Computed values

## InGaZnO₄ quenched into the amorphous state at 270 K ps⁻¹, O atom (bonded to 1 In, 1 Ga and 2 Zn; 3.03 Å from the defect) at an O vacancy holding one H (charge -1; as H on metal; the missing O was bonded to 2 In and 2 Ga; nearest metals Ga at 2.1 Å, In at 2.4 Å, Ga at 2.4 Å, In at 2.8 Å and In at 3.2 Å)
r2SCAN results
remark: such values missed their lab check; a learned potential made the glass; it may ionize in a larger cell; metals trap two of the electrons, and in HSE06 such forms are almost never as stable as charge +1; includes a lasting rearrangement of the glass
nuclear quadrupole coupling constant C_Q of ¹⁷O: 1.67 MHz
ηQ: 0.75